Calculated properties

r2SCAN+rVV10//rev-vdW-DF2 predicts that the reaction N2H4* → 2 NH2* on Ru(10-15) precovered with 2.4 Me-amd per nm² (1.69 nm² cell, Me-amd: N,N'-dimethylacetamidinate) (remark: the same calculation in rev-vdW-DF2 missed its lab check on clean surfaces' barriers; any barrier to entering the layer is left out) has an apparent activation energy relative to the gas-phase reactant of -1.18 eV.